- initially bare Al(110), then modified (added Br: 4.4 per nm²), recoil ejection of AlBr from the surface, kick along the outward normal to the group AlBr as a whole, which has 7 Al-Al bonds to the surface and whose Al lies 2.31 Å below the highest atom, 0.90 nm² cell at 0 K, one trajectory after a recoil of 3.15 eV: r2SCAN molecular dynamics normal translational energy of AlBr at t = 23.21 fs 2.79 eV, normal translational energy of AlBr at t = 46.58 fs 2.18 eV, normal translational energy of AlBr at t = 73.85 fs 1.56 eV, normal translational energy of AlBr at t = 105.02 fs 1.07 eV, normal translational energy of AlBr at t = 147.87 fs 0.63 eV, normal translational energy of AlBr at t = 202.41 fs 0.32 eV